Calculated properties

TlV₄O₈ in Cm / r²SCAN+U / effective electron mass in the b direction 3.4 mₑ / electron mass parallel to the a-axis 6.2 mₑ / effective mass of electrons along the ab-plane normal 9.2 mₑ
SrLaAuTe₂S in Cmcm / r²SCAN+rVV10 / electron mass parallel to the a-axis 0.28 mₑ / electron effective mass along c 0.53 mₑ / effective electron mass in the b direction 0.66 mₑ
TlCdBrCl₂ in Cmcm / r²SCAN+rVV10 / electron mass parallel to the a-axis 0.64 mₑ / electron effective mass along c 0.98 mₑ / effective electron mass in the b direction 1.9 mₑ
Na₅TlO₄ in Pbca / DFT-r2SCAN / electron mass parallel to the a-axis 0.41 mₑ / electron effective mass along c 0.42 mₑ / effective electron mass in the b direction 0.42 mₑ
SmBiO₃ in C2/m / DFT-r2SCAN / effective electron mass in the b direction 0.45 mₑ / effective mass of electrons at an angle of 14° to [101̄] 0.48 mₑ / effective mass of electrons at an angle of 26° to [101] 0.88 mₑ
K3Ir2O6 in R-3 / DFT-r2SCAN / electron effective mass along c 1.0 mₑ
GeSbS in Pnna / r²SCAN+rVV10 / effective electron mass in the b direction 0.39 mₑ / electron effective mass along c 0.42 mₑ / electron mass parallel to the a-axis 0.55 mₑ
Cs₂Pt₃S₄ in Fmmm / r²SCAN+rVV10 / electron mass parallel to the a-axis 0.67 mₑ / effective electron mass in the b direction 2.1 mₑ / electron effective mass along c 2.4 mₑ
Ca₂CoH₅ in I4mm / DFT-r2SCAN / electron effective mass in the ab plane 1.2 mₑ / electron effective mass along c 0.66 mₑ
Tl₂CaCeSe₄ in P2/m / r²SCAN+rVV10 / effective electron mass in the b direction 9.2 mₑ / [101]-direction electron mass 37 mₑ
Rb₄OI₂ in I4/mmm / r²SCAN+rVV10 / electron effective mass in the ab plane 0.35 mₑ / electron effective mass along c 0.40 mₑ
K4P4O8N4H4·4H2O in P21/c / DFT-r2SCAN / me* at 11° from c 0.58 mₑ / me* perpendicular to that axis 0.56 mₑ
Bi2O2ICl in P4mm / r²SCAN+rVV10 / electron effective mass in the ab plane 0.29 mₑ / electron effective mass along c 1.0 mₑ
C₆H₄N₂O₇U in C2 / r²SCAN+rVV10 / effective electron mass in the b direction 37 mₑ
Fr₂MoOF₅ in I4mm / r²SCAN+U / electron effective mass in the ab plane 9.4 mₑ / electron effective mass along c 16 mₑ
Li₅ReO₆ in C2/m / DFT-r2SCAN / conduction-band effective mass at 5° from the normal to the (001) plane 2.4 mₑ / me* perpendicular to that axis 1.8 mₑ